Calculated properties

Q: What does r²SCAN give for GaAsO4 (space group C2221)?
A: The nearest neighbours (As–O) is 1.68 Å and the nearest neighbours (Ga–O) is 1.83 Å.

Q: What does r²SCAN give for Bi3NbO7 (space group P-1)?
A: The nearest neighbours (Nb–O) is 1.95 Å and the nearest neighbours (Bi–O) is 2.14 Å.

Task: estimate the r²SCAN result for CuHg2InS4 (space group Pmn21, #31).
Answer: nearest neighbours (Cu–S) 2.29 Å, nearest neighbours (In–S) 2.49 Å and nearest neighbours (Hg–S) 2.57 Å

Q: What does r²SCAN give for HLaO (space group P4/nmm, #129)?
A: The nearest neighbours (La–O) is 2.41 Å and the nearest neighbours (La–H) is 2.50 Å.

Q: What does r²SCAN give for Al2CaCu2 (space group I4/mmm, #139)?
A: The nearest neighbours (Cu–Al) is 2.44 Å and the nearest neighbours (Ca–Al) is 3.21 Å.

Task: estimate the r2SCAN+rVV10 result for BiInSe3 (space group Cmc21, #36).
Answer: nearest neighbours (In–Se) 2.69 Å and nearest neighbours (Bi–Se) 2.79 Å

Q: What does r²SCAN give for AlS6Y3 (space group Cmc21, #36)?
A: The nearest neighbours (Al–S) is 2.25 Å and the nearest neighbours (Y–S) is 2.67 Å.

Q: What does r2SCAN+U give for gamma-FeNaO2?
A: The nearest neighbours (Fe–O) is 1.87 Å and the nearest neighbours (Na–O) is 2.28 Å.